formula & symmetry & method & remark & ΔH$_{mix}$ relative to CdZn$_2$STe$_2$ (C222) and CdZn$_2$SSe$_2$ (C222) [meV per atom] \\
\hline
CdZn2STeSe & I212121, orthorhombic & r²SCAN+SOC & doubtful: it includes the strain energy of another functional's geometry & 11.02 \\